Computed values

quartz (O2Si) [P3_221], hydrogen interstitial defect, charge state +1
functional: DFT-r2SCAN
mean Bader charge on 2 Si atoms at 2.9 Å from the defect centre: 3.23 e
O Bader charge (one atom, 2.9 Å from the defect center): -1.62 e
mean Bader charge on 2 O atoms at 3.2 Å from the defect centre: -1.61 e
O Bader charge (one atom, 3.4 Å from the defect center): -1.61 e
mean Bader charge on 2 O atoms at 3.5 Å from the defect centre: -1.60 e